r2SCAN+SOC run on Pt₃Sn₄ (C2/m), (001) surface, 10.8 Å thick finished: density of electronic states g(E) within roughly 0.2 eV on either side of the Fermi level = 0.474 states/eV per atom
DFT (PBEsol) run on EuRu₂P₂ (I4/mmm), Cu_Ru, substitution level 1/10 finished: density of electronic states g(E) within roughly 0.4 eV on either side of the Fermi level = 1.288 states/eV per atom, spin polarization near the Fermi level = 64.51 %, cell spin magnetic moment = 33.53 Bohr magnetons, maximum site-projected spin moment = 6.651 Bohr magnetons
MACE-MPA-0 (machine-learned potential) run on Co₂Cu₂Al (R3̄m) (remark: without LO-TO splitting) finished: highest-frequency Γ mode without LO–TO splitting = 291 1/cm
optB88-vdW run on Pd₄AuZn₅ (P4/mmm), (110) surface, 8.1 Å thick (remark: doubtful: it includes the strain energy of another functional's geometry) finished: surface energy = 1.33 J m⁻²
DFT (r2SCAN) run on SrCa₂YSe₄ (P2/m), neutral Sr_Ca (site 2 of 2), 32 atoms per supercell finished: density of electronic states g(E) within roughly 0.4 eV on either side of the Fermi level = 0.269 states/eV per atom
DFT (r2SCAN) run on NdO₂ (C2/m) finished: maximum site-projected spin moment = 2.679 Bohr magnetons
r2SCAN+D3(BJ) run on Bi3SbS6 (Cmc21), (110) surface, 8.5 Å film finished: CBM depth below vacuum = 3.66 eV
DFT (PBEsol) run on hexagonal HoH₃O₃, neutral V_Ho, 28 atoms per supercell finished: cell spin magnetic moment = 15 Bohr magnetons, maximum site-projected spin moment = 4.133 Bohr magnetons
hybrid DFT (HSE06) run on Nb5AlSn2 (C2/c), Hf substituting for Nb (15-fold site), 1 in 20 finished: substitution energy = -0.23 eV
DFT (r2SCAN) run on Sc₄IrCu₂Al (R3̄m), Pd_Cu, substitution level 1/8 finished: a = 4.625 Å, cell parameter along the c axis = 22.82 Å, average distance from the impurity site to the 14 nearest atoms = 3.044 Å, relative change in mean atomic volume = 0.340 %
DFT (r2SCAN) run on Zr₃NbCu₂ (P4/mmm), (101) surface, 9.3 Å thick finished: surface energy = 1.98 J m⁻²
PET-MAD-S 1.6 (machine-learned potential) run on Mg₂Ga₂Al₃ (C2/m), (110) surface, 11.2 Å thick finished: surface energy = 0.93 J m⁻²
HSE06+D3(BJ) run on ordered TaWS₃.₅Te₀.₅ (P1), neutral V_Ta (6-fold site), 24-atom supercell, referenced to the pure elements (remark: doubtful: it includes the strain energy of another functional's geometry) finished: defect formation enthalpy ΔHf = 7.18 eV
DFT-LDA run on Hf2TiSe2Te4 (C2/m), sheet, 2 layers finished: density of electronic states g(E) within roughly 0.2 eV on either side of the Fermi level = 0.283 states/eV per atom
hybrid DFT (HSE06) run on ordered GaAs₀.₆₂₅Sb₀.₃₇₅ (Pmm2), neutral As_Ga (site 1 of 6), 32-atom supercell, referenced to the pure elements (remark: doubtful: it includes the strain energy of another functional's geometry) finished: defect formation enthalpy ΔHf = 2.21 eV
MACE-MPA-0 (machine-learned potential) run on BaCaCoN₂ (C2/m) finished: E_form = -0.55 eV atom⁻¹